compound  case  theory  charge on the Ta atom from Hirshfeld population analysis (HPA) [e]  Hirshfeld atomic charge of each Cl [e]  Hirshfeld charge on the OH ligand [e]
gaseous TaCl3(OH)⁺  singlet, cation of: trichloro(hydroxo)tantalum  ωB97X-D3(BJ)  0.86  0.04  0.03